Computed values

Within r²SCAN+rVV10, the (1 0 1) ZnAg4Ca5 surface (P4/mmm) (14.3 Å film) is found to have a density of states N(E) averaged over approximately E_F ± 0.2 eV of 0.649 states/eV per atom.
Within v2-sregTM, PtPdZr2Ge2 (Pmc21) is found to have a calculated bandgap energy of 0.00 eV.
TaHfGe (Pnma) was studied in WC, where its density of states N(E) averaged over approximately E_F ± 0.4 eV equals 0.490 states/eV per atom.
A neutral tin-on-zirconium antisite (15-fold site) in Sn2AlZr5 (C2/c) (32-atom cell, from the pure elements) was studied in PET-OMAD-S (machine-learned potential), where its formation enthalpy equals 0.66 eV.
A neutral H interstitial in YTi2Rh2 (I4/mmm) (25-atom cell) was studied in r²SCAN+D3(BJ)+SOC, where its density of states N(E) averaged over approximately E_F ± 0.4 eV equals 0.830 states/eV per atom.
Within MS-B86bl, SnTi2N (R3m) (remark: doubtful: it includes the strain energy of another functional's geometry) is found to have an E_form of -1.04 eV atom⁻¹.
Within TM, the (100) surface of MgHgSe2 (Pna21) (3.7 Å film) (remark: doubtful: it includes the strain energy of another functional's geometry) is found to have an E_surf of 0.32 J m⁻².
A tin substitutional on aluminum (9-fold site) in Al3Pd (Pnma) (1 in 24) was studied in r²SCAN+SOC, where its density of states N(E) averaged over approximately E_F ± 0.4 eV equals 0.244 states/eV per atom.
Within PET-OMat-S (machine-learned potential), the (10-10) Y3PSe2 surface (P-3m1) (13.8 Å film) is found to have an E_surf of 0.99 J m⁻².
L12 Mn3Sb (Pm-3m) was studied in LDA+SOC, where its magnetic moment per atom equals 2.07 μ_B/atom.
Within DFT-HSE06, a 2D slab of Ge2SnF8 (C2/m) (2 layers) is found to have a calculated bandgap energy of 4.82 eV.
A zirconium substitutional on scandium (site 1 of 3) in ordered Sc0.5Al0.5N (P4mm) (1 in 12) was studied in DFT-r2SCAN (remark: doubtful), where its calculated widest band gap in the vicinity of the Fermi level equals 0.738 eV.